With r2SCAN, we obtain for Sc3Al2N5 in Immm (remark: without LO-TO splitting) a highest phonon wavenumber at q = 0 (without LO–TO splitting) of 728 cm^-1.